Simulation summary

Calculations on the reaction 3 MoO2I2(g) → Mo(s) + 2 MoOI3(g) + 2 O2(g) with ωB97M(2) with measured sublimation enthalpies (remark: the same calculation in ωB97M-V missed its lab check) yield a reaction enthalpy at 298 K of 9.40 eV.
Calculations on the reaction Ru(EtCp)2(g) + 14 NH3(g) → Ru(s) + 14 HCN(g) + 23 H2(g) with ωB97M(2) with measured sublimation enthalpies (remark: the same calculation in ωB97M-V missed its lab check) yield a reaction enthalpy at 298 K of 25.86 eV.